{"formula": "MoW2Ge3Si3", "sg": "I4mm", "case": "-2% biaxial strain in the (001) plane", "xc": "revTPSS", "density of states within about 0.2 eV of the Fermi energy [states/eV per atom]": 0.193, "strain energy per atom [meV per atom]": 17.95, "mean in-plane stress σ∥ (positive = tensile) [GPa]": -10.38}
{"formula": "HfCrNbN3", "sg": "I4mm", "xc": "PBE", "density of states within about 0.2 eV of the Fermi energy [states/eV per atom]": 0.393, "near-EF spin polarization [%]": 7.39, "maximum spin magnetic moment on a single atom [μ_B]": 2.436, "orientationally averaged unscreened plasma frequency [eV]": 6.162, "free-carrier plasma energy in the ab plane [eV]": 7.393, "ρ0λ averaged over transport directions [10⁻¹⁶ Ω m²]": 9.271}